Calculated properties

According to r2SCAN, LaYAg₂Sn₂ in P3m1 has a 4d orbital population per Ag atom (occupied states) of 9.7, an Ag 4d-band center vs. EF (occupied states) of -5.43 eV, a 5s orbital population per Sn atom (occupied states) of 1.4, a Sn 5s-band center vs. EF (occupied states) of -7.81 eV, a 5p orbital population per Sn atom (occupied states) of 3.2 and a Sn 5p-band center vs. EF (occupied states) of -2.37 eV.
According to r2SCAN, RbNaCN₂ in P2/c has a 4p orbital population per Rb atom (occupied states) of 6.0, a normalized first moment of the occupied Rb 4p projected density of states about the VBM of -10.70 eV, a 2p orbital population per C atom (occupied states) of 2.0, a normalized first moment of the occupied C 2p projected density of states about the VBM of -4.50 eV, a 2p orbital population per N atom (occupied states) of 4.1 and a normalized first moment of the occupied N 2p projected density of states about the VBM of -2.56 eV.
According to r2SCAN, Hf₄In₂BN in P-3m1 has a 5d orbital population per Hf atom (occupied states) of 2.8, a Hf 5d-band center vs. EF (occupied states) of -2.50 eV, a 5s orbital population per In atom (occupied states) of 1.2, an In 5s-band center vs. EF (occupied states) of -5.50 eV, a 5p orbital population per In atom (occupied states) of 2.2 and an In 5p-band center vs. EF (occupied states) of -2.63 eV.
According to r2SCAN, PrAgPb in P6₃mc has a 6p orbital population per Pb atom (occupied states) of 3.2 and a Pb 6p-band center vs. EF (occupied states) of -2.19 eV.